Calculated properties

SevenNet-0 (machine-learned potential) run on Nb4CN2 (I4/mmm) finished: shear modulus (Hill average) = 78.41 GPa, Young's modulus (Hill average) = 211.3 GPa, elastic constant C11 = 443.7 GPa, elastic constant C12 = 108.5 GPa, elastic constant C13 = 155.8 GPa, elastic constant C33 = 351.5 GPa